Cl out-diffusion at the Si-terminated tetragonal MoSi₂(112) surface, 1.2 Cl atoms/nm², from its most stable site 2.15 to 4.3 Å deep to that up to 2.15 Å deep by RPBE on rescaled rev-vdW-DF2 geometries (remark: not checked against measurements; metastable, as a structure with a displaced host atom lies over 1 eV lower; the saddle leads to a state with a displaced host atom; not the effective barrier, as the route passes a lower minimum that would trap the atom) -> energy of the saddle point relative to the starting site, without zero-point energy 0.29 eV
aluminium nitride, complex of Al-site Hf and Al-site Hf (Hf_Al–Hf_Al), in its lowest form at each charge by HSE06 (remark: the spin is unsure; it may have changed its form; not checked against measurements) -> thermodynamic transition level ε(0/-1) relative to the valence band maximum under -2% biaxial strain in the (001) plane 5.238 eV
an SnS-type monolayer of Si2STe (Si and S above, Si and Te below), in a form with no polar shift, on its own relaxed lattice by LDA (remark: not checked against measurements; the gap closes away from the polar form, so it's sensitive to the k-mesh; the gap closes, so it's sensitive to the k-mesh) -> energy referenced to the polar state 124.50 meV per 4-atom cell
Ga-Zn-O in the amorphous phase (Ga:Zn at. ratio 1:5), Zn atom (bonded to 4 O at 1.91 to 2.14 Å), defect-free, quenched sample 3 by r2SCAN (remark: such values missed their lab check; a learned potential made the glass) -> electric quadrupole interaction constant C_Q(⁶⁷Zn) 44.3 MHz, quadrupolar asymmetry 0.36
V_In near the interface of Al₂O₃ with cation-terminated In₀.₅Ga₀.₅As(001), 6.4 Å into the In0.5Ga0.5As from interface 2, the lower cation-terminated (001) face of In0.5Ga0.5As against Al2O3, at a site bonded to 4 As by HSE06 (remark: one site in one model; the defect moves or rebonds away from this site; this method missed its lab check; includes rebonding) -> total mass-weighted displacement, +3/+1 35.5 amu^½ Å
phosphorus-doped oxide (PSG) with 1 P per 8 Si (Si₃₂P₄O₇₄ cell), reaction Si-O + H2S → Si-SH + H-O of one molecule with one Si-O bond, at one 1.62 Å bond picked as typical, with the attacked Si bonded to 4 O, and the leaving O to 2 Si at an angle of 148° to the bond, before the molecule comes by r²SCAN+rVV10 (remark: the glass is a bond-switching model) -> partial charge of the attacked silicon from Bader analysis 3.28 e, Bader charge q(O) of the leaving atom -1.64 e
hexagonal 2H-MoS₂ (P63/mmc) with S sites 2.08% occupied by Br (7.7×10²⁰ dopants/cm³), bulk layered crystal, periodic array of neutral dopants, at the undoped r2SCAN+rVV10 lattice, site symmetry 3m, no spin-orbit coupling by r²SCAN on r²SCAN+rVV10 geometries (remark: not checked against measurements; another form is close in energy, and other methods may prefer it; its carriers are neither clearly free nor bound) -> VBM shift upon doping, with host-core alignment -0.020 eV, valence-band-edge spectral weight after doping 99 %, Br character of the VBM 0.2 %, VBM spin splitting (minority − majority) 0.025 eV, host-core-aligned shift of the conduction band minimum (CBM) with doping -0.074 eV, remaining spectral weight at the bottom of the conduction band 87 %
α-cristobalite SiO2(101) with 4.9 single silanols per nm², etch step (*O)2(*S)SiF + HF(g) + NH3(g) → (*O)(*S)SiF2 + *OH + NH3(g) (HF breaking the Si-O back bond, with NH3 as the proton's relay; S in place of one of the site's O neighbours), 1.63 nm² cell by r²SCAN+rVV10 (remark: this method missed its lab check on barriers; a higher saddle may lie on the way; the saddle covers only a later part of the step) -> energy barrier from the adsorbed state 1.19 eV, energy of the TS referenced to the separated reactants -0.56 eV
gallium mononitride, complex of Ga-site Fe and Ga-site Zn (Fe_Ga–Zn_Ga), charge -1, spin 5/2, about Cs symmetry, nucleus: N with 2 Ga at 1.91 Å, 1 Fe at 1.92 Å and 1 Zn at 2.03 Å, 1.92 Å from the atom with the most spin by r²SCAN on HSE06 geometries (remark: the sign means little, as η is near 1) -> ¹⁴N NQCC 0.71 MHz
Si dangling bond bonded to two O atoms and one Si atom near the interface between SiO₂ and Si(111), 1.4 Å into the amorphous SiO2 from interface 1, total charge 0, reaction: Si• + H2 → Si-H + H by RPBE (remark: one path at one site in one model; an end point may not be fully relaxed; the same calculation in HSE06 missed its lab check) -> reaction energy at infinite separation of reactants and products 0.95 eV
otherwise H-passivated (110) surface of Si, band of the symmetric Ga-C stretch of CH3 bonded to Ga (one mode per cell) at the reacting site after the step Ga(CH3)3(g) → Ga(CH3)2* + CH3* (at two bonded surface atoms (bare Si and bare Si)), 1.3 nm² cell by PBEsol (remark: not checked against measurements; the product may have lower forms; rough, from few k-points) -> integrated IR absorption intensity per cell, summed over both in-plane polarisations 6.5 km/mol
CH₃CHCH₂N(CH₃)CH₃* → CH₃CHCHN(CH₃)CH₃* + H* on the Al-terminated Ni₂Al₃(101̄1) surface by r²SCAN+rVV10//rev-vdW-DF2 (remark: not checked against measurements) -> ΔE_rxn (species adsorbed separately) -0.07 eV